Simulation summary

At the at 0 K, r2SCAN+rVV10 level, InCsGe2I6 (R3, #146) shows a largest clamped Pockels coefficient r of 67.69 pm/V, a largest clamped n³r of 1258.3 pm/V and a clamped n³r over the permittivity along the field in the best direction of 47.38 pm/V.